Crystal & Symmetry & Case & Method & Remark & Result \\
\hline
Mg3Y & Pm-3m, no. 221 & neutral Y(Mg) defect, 32-atom host supercell, Y-rich regime & LAK & doubtful: it includes the strain energy of another functional's geometry & energy of formation 0.26 eV \\
Ti3Ni4 & R-3, no. 148 & Fe(Ni) defect (8-fold site), 1-in-16 replacement & r2SCAN & - & energy of substitution 0.59 eV \\